First-principles data

a freestanding (110)-oriented rutile GeO2 (P42/mnm) film 6 cation layers thick (2×1 cell, bare, 1 Hf_Ge per 36 Å² cell, dopants in the outermost cation layer) was studied in PBEsol on r²SCAN+rVV10 geometries (remark: the same calculation in r2SCAN+rVV10 missed its lab check), where its segregation energy from the film's middle (negative if favorable) equals -0.176 eV per Hf.